According to HSE06, a Cu–La defect pair (Cu_i–La_Al) in corundum (Al2O3) (charge +3, spin 1, about C1 symmetry, nucleus: Cu with 6 O at 1.87 to 1.93 Å and 1 Al at 2.27 Å, part of the defect and with the most spin) (remark: transition-metal guests' couplings missed their lab check; much of the isotropic part may be the PAW potential's error; the orbital term is left out, and may be large) has a principal value of A(⁶³Cu) closest to zero of -280 MHz, an intermediate-magnitude principal value of the ⁶³Cu hyperfine tensor of -285 MHz, a largest-magnitude principal value of the ⁶³Cu hyperfine tensor of -312 MHz and a core spin-polarization contribution to A_iso(⁶³Cu) of -146 MHz.